Task: estimate the r²SCAN result for the Zn–vacancy complex (Zn_Ga–v_O) in InGaZnO4 (P2/m, no. 10) (-1 charge state, Ga and Zn arranged in ordered rows, O site with distances O–Ga 1.88–2.15 Å (×2) and O–Zn 1.97 Å (×2)) (remark: such values missed their lab check, which had only other elements).
Answer: initial-state Zn 2p core-level shift ΔEB with respect to the perfect crystal for the atom at 0.8 Å from the defect centre 0.13 eV, Zn 2p core-electron binding energy shift ΔCEBE referenced to defect-free bulk (initial-state model, mean of 2 atoms at a distance of 2.1 Å from the defect centre) 0.41 eV, initial-state Ga 2p core-level shift ΔEB with respect to the perfect crystal for the atom at 2.7 Å from the defect centre -0.21 eV, Ga 2p core-electron binding energy shift ΔCEBE referenced to defect-free bulk (initial-state model, mean of 2 atoms at a distance of 3.4 Å from the defect centre) -0.46 eV and Zn 2p core-electron binding energy shift ΔCEBE referenced to defect-free bulk (initial-state model, mean of 2 atoms at a distance of 3.5 Å from the defect centre) -0.40 eV